Formula; Space group; Case; Theory; Remark; Result
MgO; Fm-3m; defect pair of a F dopant on an O site and a Sc dopant on a Mg site; DFT (r2SCAN); -; "double donor level (2+/+) above Ev 4.80 eV; donor level (+/0) above Ev 5.52 eV"
melilite-type Ba2MgGe2O7; -; La dopant on a Ba site; DD-RSH-CAM; -; "transition level (+/-) above Ev 6.59 eV; transition level (+/-) below Ec 1.13 eV"
tetragonal Sr2MgWO6; -; Al dopant on a Mg site; r2SCAN with HSE06 band edges; further charges may be stable; "donor level (+/0) above Ev 3.84 eV; donor ionization energy (+/0) 0.62 eV"
Sr2ZrO4; Pbam; N dopant on an O site, site 4g at 0.21 0.05 0; hybrid DFT (HSE06); -; "triple donor level (3+/2+) above Ev 0.96 eV; triple donor level (3+/2+) below Ec 4.15 eV; transition level (2+/0) above Ev 1.66 eV; transition level (2+/0) below Ec 3.46 eV; acceptor ionization energy (0/-) 2.00 eV; acceptor level (0/-) below Ec 3.11 eV"
ZrAuIn; F-43m; Ge dopant on an In site; hybrid DFT (HSE06); -; "donor level (+/0) above Ev 0.68 eV; donor ionization energy (+/0) 0.00 eV"
CuScS2; P3m1; N dopant on a S site, site 1a at 0 0 0.62; hybrid DFT (HSE06); -; "acceptor ionization energy (0/-) 0.03 eV; acceptor level (0/-) below Ec 1.86 eV"
YIn3S6; P21/m; In on Y's site; r2SCAN with HSE06 band edges; -; "transition level (2+/0) above Ev 0.71 eV; transition level (2+/0) below Ec 1.26 eV; acceptor ionization energy (0/-) 1.47 eV; acceptor level (0/-) below Ec 0.51 eV; double acceptor level (-/2-) above Ev 1.65 eV; double acceptor level (-/2-) below Ec 0.33 eV"
Ba3Sn2O7; I4/mmm; Sb on Sn's site; DD-RSH-CAM; -; "donor level (+/0) above Ev 4.82 eV; donor ionization energy (+/0) 0.02 eV"
ordered Mg0.125Zn0.875Se; F-43m; Se self-interstitial; r2SCAN with HSE06 band edges; -; "double donor level (2+/+) above Ev 0.27 eV; double donor level (2+/+) below Ec 2.22 eV; donor level (+/0) above Ev 0.35 eV; donor ionization energy (+/0) 2.14 eV"
C16H12N2O8; P-1; S dopant on an O site, site 2i at 0.25 0.5 0.7; r2SCAN+rVV10 with HSE06 band edges; -; "donor level (+/0) above Ev 0.28 eV; donor ionization energy (+/0) 2.97 eV"
chalcopyrite ZnGeP2; -; interstitial H; hybrid DFT (HSE06); -; "transition level (+/-) above Ev 1.33 eV; transition level (+/-) below Ec 0.56 eV"
Cd2Si2AsP3; C2; Al dopant on a Si site; r2SCAN with HSE06 band edges; -; "acceptor ionization energy (0/-) 0.03 eV; acceptor level (0/-) below Ec 1.88 eV"
columbite-type ZnV2O6; -; Al dopant on a Zn site; hybrid DFT (HSE06); further charges may be stable; "donor level (+/0) above Ev 2.39 eV; donor ionization energy (+/0) 1.11 eV"
rutile GeO2; P42/mnm; defect pair of an Al dopant on a Ge site and a N dopant on an O site; DFT (r2SCAN); -; double acceptor level (-/2-) above Ev 2.19 eV
Y2WO6; P212121; W self-interstitial; hybrid DFT (HSE06); "further charges may be stable; From another starting structure this defect rearranged the whole cell, so a lower form exists, its energies are upper limits, and its levels may be wrong"; "double donor level (2+/+) above Ev 3.40 eV; double donor level (2+/+) below Ec 1.58 eV; donor level (+/0) above Ev 4.11 eV; donor ionization energy (+/0) 0.88 eV"
AgCu2AsS4; I-42m; Mo on As's site; r2SCAN with HSE06 band edges; -; "donor level (+/0) above Ev 0.72 eV; donor ionization energy (+/0) 0.48 eV; acceptor ionization energy (0/-) 1.11 eV; acceptor level (0/-) below Ec 0.09 eV"
NaTa3O8; Ibam; C dopant on an O site, site 16k at 0.19 0.36 0.3; r2SCAN with HSE06 band edges; further charges may be stable; "transition level (4+/2+) above Ev 2.79 eV; transition level (4+/2+) below Ec 1.44 eV; transition level (2+/0) above Ev 2.95 eV; transition level (2+/0) below Ec 1.29 eV; transition level (0/2-) above Ev 3.14 eV; transition level (0/2-) below Ec 1.09 eV"
MgZnO2; P3m1; Al on Mg's site; DD-RSH-CAM; -; "donor level (+/0) above Ev 5.36 eV; donor ionization energy (+/0) 0.08 eV"
α-Al2O3; R-3c; interstitial H next to interstitial O; DFT (r2SCAN); -; "double donor level (2+/+) above Ev 0.03 eV; transition level (+/-) above Ev 2.70 eV"
α-SrSiO3; -; O self-interstitial; r2SCAN with HSE06 band edges; -; "donor level (+/0) above Ev 0.96 eV; donor ionization energy (+/0) 5.46 eV; acceptor ionization energy (0/-) 2.97 eV; acceptor level (0/-) below Ec 3.45 eV; double acceptor level (-/2-) above Ev 3.13 eV; double acceptor level (-/2-) below Ec 3.29 eV"
Zn3O(SO4)2; P21/m; In dopant on a Zn site, site 2a at 0 0 0; hybrid DFT (HSE06); -; "transition level (+/-) above Ev 4.42 eV; transition level (+/-) below Ec 1.20 eV"
SrCuInS3; P21/m; vacant S site, site 2e at 0.78 0.25 0.47; hybrid DFT (HSE06); -; "transition level (2+/0) above Ev 0.57 eV; transition level (2+/0) below Ec 1.09 eV"
CuPt-ordered GaAs0.5P0.5; -; P self-interstitial; r2SCAN with HSE06 band edges; -; "donor level (+/0) above Ev 0.66 eV; donor ionization energy (+/0) 1.19 eV; acceptor ionization energy (0/-) 1.02 eV; acceptor level (0/-) below Ec 0.83 eV"
Zn2Ge2AsP3; C2; Al dopant on a Ge site; r2SCAN with HSE06 band edges; -; "acceptor ionization energy (0/-) 0.02 eV; acceptor level (0/-) below Ec 1.77 eV"
ZrNBr; R-3m; N vacancy; hybrid DFT (HSE06); further charges may be stable; "triple donor level (3+/2+) above Ev 0.45 eV; triple donor level (3+/2+) below Ec 1.92 eV; double donor level (2+/+) above Ev 0.85 eV; double donor level (2+/+) below Ec 1.52 eV"
Ba2LaNbO6; C2/m; vacant Nb site; DD-RSH-CAM; -; "transition level (3-/5-) above Ev 3.14 eV; transition level (3-/5-) below Ec 2.60 eV"
Zn3TeSe2; Cc; vacant Se site, site 4a at 0.39 0.42 0.13; DD-RSH-CAM; further charges may be stable; "transition level (2+/0) above Ev 1.25 eV; transition level (2+/0) below Ec 1.56 eV"
BeCN2; I-42d; N self-interstitial; r2SCAN with HSE06 band edges; -; "donor level (+/0) above Ev 1.61 eV; donor ionization energy (+/0) 4.20 eV; acceptor ionization energy (0/-) 2.00 eV; acceptor level (0/-) below Ec 3.81 eV; double acceptor level (-/2-) above Ev 4.22 eV; double acceptor level (-/2-) below Ec 1.59 eV"
Cu3VSe4; P-43m; Se vacancy; r2SCAN with HSE06 band edges; further charges may be stable; "donor level (+/0) above Ev 0.80 eV; donor ionization energy (+/0) 0.93 eV"
GeSeS; P21/c; Al dopant on a Ge site; hybrid DFT (HSE06); further charges may be stable; "acceptor ionization energy (0/-) 0.52 eV; acceptor level (0/-) below Ec 2.09 eV"
CuIn3P2Te2; P-4m2; C on P's site; hybrid DFT (HSE06); -; "acceptor ionization energy (0/-) 0.04 eV; acceptor level (0/-) below Ec 0.76 eV"
beta-CdP2; P43212; Ge on P's site, site 8b at 0.19 0.71 0.43; DD-RSH-CAM; -; "donor level (+/0) above Ev 0.32 eV; donor ionization energy (+/0) 1.88 eV; acceptor ionization energy (0/-) 0.85 eV; acceptor level (0/-) below Ec 1.34 eV"